Calculated properties

1. Ge1 Mg1 P2 (space group I-42d), Rh incorporated on the Ge sublattice, 1 out of 8: HSE06 hybrid DFT (remark: doubtful) theoretical maximum gap around the Fermi energy 0.598 eV; vs experiment: undoped Ge1 Mg1 P2 (sphalerite, F-43m): band gap 2.0 eV
2. Hg3 Se2 Te1 (space group Pmm2), neutral Se vacancy defect (site 2 of 3), simulation box of 24 atoms: HSE06 hybrid DFT theoretical maximum gap around the Fermi energy 0.298 eV, theoretical energy gap between occupied and unoccupied states 0.298 eV
3. Cd1 F7 Tl1 Zr1 (space group Cmcm): GGA-PBEsol theoretical maximum gap around the Fermi energy 4.989 eV, theoretical energy gap between occupied and unoccupied states 4.989 eV
4. Al1 La2 O6 Sc1 (space group R3), neutral La self-interstitial, simulation box of 30 atoms: GGA-PBEsol theoretical maximum gap around the Fermi energy 1.490 eV, theoretical energy gap between occupied and unoccupied states 0.000 eV